Simulation summary

crystal	space group	system	functional	remark	energy relative to the I-42m order [meV/atom]
GaCd₂AgO₄	#40	-	DFT (PBEsol)	-	35.69
In₂NaAgTe₄	#25	-	BEEF-vdW	-	-1.721
Cu2CdGeSe4	P1	-	r2SCAN meta-GGA	-	14.90
Hg2SeTe	I212121	-	r2SCAN meta-GGA	-	-0.579
NaLi2MoO4	P-421m	-	r2SCAN-L	doubtful: it includes the strain energy of another functional's geometry	392.0
SnCdCu₂Te₄	#82	-	r2SCAN meta-GGA	-	3.428
SnAg₂BaSe₄	#3	-	r2SCAN meta-GGA	doubtful: the cells may differ in a second way, such as a distortion that only some of them made, so their differences needn't come from the stated change	103.7
Li₂SrSiTe₄	#113	-	r2SCAN meta-GGA	-	301.2
AgCd2AlS4	C2	-	SevenNet-0 (machine-learned potential)	-	8.762
AlTlCu₂Se₄	#5	-	DFT-LDA	doubtful: it includes the strain energy of another functional's geometry	2.566
TiCdCu₂Se₄	#25	-	PET-MAD-S 1.6 (machine-learned potential)	-	33.20
Pt₄Ti₂HfSb₄	#5	-	OFR2	doubtful: it includes the strain energy of another functional's geometry	-3.551
Ag3BiSe4	Amm2	-	MACE-MPA-0 (machine-learned potential)	-	10.23
CuGa2Te4	Aem2	-	HISS	doubtful: it includes the strain energy of another functional's geometry	13.85
Sn₃PdP₄	#7	-	HSE06 hybrid DFT	doubtful: it includes the strain energy of another functional's geometry	64.77
CdHg2ZnS4	Ama2	-	MN15	doubtful: it includes the strain energy of another functional's geometry	13.76
ScCuBe₂Te₄	#39	-	HSE06 hybrid DFT	-	-1.719
ordered Cd₀.₇₅Hg₀.₂₅Te	#38	-	Stillinger-Weber (force field)	-	0.009
NaLi2AgI4	I-4	-	HSE06 hybrid DFT	-	-1.263
Cu2CdGeTe4	Ama2	-	AM05	doubtful: it includes the strain energy of another functional's geometry	55.79
CdHg3S4	Pmm2	-	PET-OMAD-S (machine-learned potential)	-	-0.423
SnZnAg₂S₄	#5	-	WC	-	-16.72
ZnCu₂SiTe₄	#1	-	LAK	doubtful: it includes the strain energy of another functional's geometry	5.022
Cu2CdSiS4	Ama2	-	r2SCAN+SOC	doubtful: it includes the strain energy of another functional's geometry	160.1
PbCu₂BeSe₄	#40	-	PBEsol+D3(BJ)	doubtful: it includes the strain energy of another functional's geometry	17.31
BeZnPb2As4	Ama2	-	MS1	doubtful: it includes the strain energy of another functional's geometry	14.62
Cu₃SbTe₄	#42	I4̄ site ordering	HSE06 hybrid DFT	doubtful: it includes the strain energy of another functional's geometry	-0.057
In₂CuNaSe₄	#5	-	vdW-DF-C09	-	-4.965
Al₆Tl₄TiHf	#38	-	HSE06 hybrid DFT	doubtful: it includes the strain energy of another functional's geometry	-0.710
ordered AlAs₀.₂₅Sb₀.₇₅	#7	-	PBE0	doubtful: it includes the strain energy of another functional's geometry	4.182
Ga₂MgTe₄	#39	-	AM05	doubtful: it includes the strain energy of another functional's geometry	-10.10
CuNa₂SbS₄	#38	-	BEEF-vdW	doubtful: it includes the strain energy of another functional's geometry	112.1